Formula  Space group  System  Functional  Remark  Result
LaAu₂Zn₂ intermetallic  I4/mmm, #139  -  HSE06 hybrid DFT  -  density of states within about 0.4 eV of the Fermi level 0.460 states/eV per atom
CrAuF₆ (chromium gold fluoride)  R3̄, #148  nickel substituting for chromium, 1 out of 4  HSE06 hybrid DFT  -  calculated widest gap near the Fermi level 0.271 eV; calculated gap between filled and empty levels 0.000 eV; net spin moment of the cell 8 μB; largest spin moment on one atom 2.220 μB
Sc₂HfIr₉ intermetallic  P4/mmm, #123  neutral scandium vacancy, supercell of 24 atoms  GGA-PBEsol  -  density of states within about 0.4 eV of the Fermi level 0.880 states/eV per atom
Si7C3  I-4m2  neutral Si vacancy (site 2 of 4), 50-atom cell  mBEEF  -  density of states within about 0.4 eV of the Fermi level 0.052 states/eV per atom
LiFeAl₂O₆ (lithium iron aluminum oxide)  C2/m, #12  ruthenium substituting for iron, 1 out of 5  r2SCAN+rVV10  not the ground state  calculated widest gap near the Fermi level 0.872 eV; calculated gap between filled and empty levels 0.872 eV
LaCrSe₃ (lanthanum chromium selenide)  Pnma, #62  -  r2SCAN meta-GGA  -  net moment 0.60 μB/atom
Cd₃Se₂Te  Fdd2, #43  (010) face, d_slab = 13.2 Å  HSE06 hybrid DFT  -  electron affinity 4.13 eV
Zr₄CuAs (zirconium copper arsenide)  P4/mcc, #124  (101) face, d_slab = 8.3 Å  N12  -  density of states within about 0.2 eV of the Fermi level 1.149 states/eV per atom